Calculated properties

hybrid DFT (HSE06) run on Si, iron in an interstitial position, charge +1, spin 3/2, about C3v symmetry, nucleus: Si with 4 Si at 2.33 to 2.39 Å and 1 Fe at 2.47 Å, 2.47 Å from the atom with the most spin (remark: the isotropic part lacks core polarization) finished: isotropic part of the ²⁹Si hyperfine tensor = 5.09 MHz, silicon-29 dipolar hyperfine coupling constant (A∥ − A_iso)/2 = 0.97 MHz